formula	case	theory	remark	result
amorphous InGaZnO4	O atom (neighbours Ga at 1.85 Å (which has 5 O), In at 2.08 Å (4 O), In at 2.10 Å (6 O); 3.79 Å from the defect) at an O vacancy (charge 0; the missing O was bonded to 3 In and 1 Ga; nearest metals In at 1.9 Å, In at 2.0 Å, In at 2.5 Å, Ga at 2.5 Å and Ga at 2.9 Å)	r²SCAN with a full core hole	such values missed their lab check; a learned potential made the glass	shift in the O K-edge absorption threshold with respect to the same atom without the defect 0.14 eV; defect-induced shift of the same atom's O K-edge absorption centroid 0.12 eV
hexafluoroacetylacetone (enol) adsorbed on α-cristobalite SiO2(101) with 4.9 single silanols per nm²	not dissociated, surface concentration 0.61E14 cm-2	r²SCAN+rVV10	-	total Bader charge summed over the adsorbate atoms, net of nuclear charge -0.01 e; vacuum level shift ΔE_vac due to adsorption -0.38 eV